DFT results

Task: estimate the transition-state theory on RPBE//r2SCAN+rVV10 result for the etch step (*Si)2(*SiCl)Si• + SF4(g) → (*Si)2(*SiCl)SiF + SF3(g) (the dangling bond taking F from SF4) on (2×1)-reconstructed Si(100) carrying one Cl on every dimer atom (1.18 nm^2 surface supercell) (remark: r2SCAN+rVV10 missed its lab check on barriers; semilocal DFT tends to lower or remove radicals' barriers).
Answer: log10 of the reaction rate per free site (s⁻¹) from the gas at 1 Torr and 25 °C -6.0, log10 of the reaction rate per free site (s⁻¹) from the gas at 1 Torr and 250 °C -2.5 and log10 of the reaction rate per free site (s⁻¹) from the gas at 1 Torr and 600 °C -0.5

Q: What does transition-state theory on ωB97M-V//r2SCAN+rVV10 with a CCSD(T) cluster correction give for the reaction O-SiMe2(NMe2)* + H2O → O-SiMe(NMe2)(OH)* + CH4 (co-reactant's ligand exchange; following O-H* + SiMe2(NMe2)2 → O-SiMe2(NMe2)* + HNMe2; the grafted Si is bonded to one O of the surface) on α-cristobalite SiO₂(101) with 4.9 Q3 silanols (single Si-OH) per nm² (periodic surface cell, 1.63 nm²) (remark: r2SCAN+rVV10 missed its lab check on barriers; a higher saddle may lie on the way)?
A: The log10 of the reaction rate per free site in s⁻¹ from the gas at 1 Torr and 100 °C is -23.4, the log10 of the reaction rate per free site in s⁻¹ from the gas at 1 Torr and 200 °C is -18.1, the log10 of the reaction rate per free site in s⁻¹ from the gas at 1 Torr and 300 °C is -14.6, the log10 of the reaction rate per free site in s⁻¹ from the gas at 1 Torr and 400 °C is -12.1, the log10(k/s⁻¹) from the adsorbed state at 100 °C is -20.9 and the log10(k/s⁻¹) from the adsorbed state at 200 °C is -13.8.